Computed values

Q: What does optB88-vdW give for ZrMo2WTe8 in Pm, No. 6 (remark: doubtful: it includes the strain energy of another functional's geometry)?
A: The energy of mixing ΔE_mix (reference states: ZrMo3Te8 and ZrW3Te8, both in space group Pm) is -1.787 meV atom⁻¹.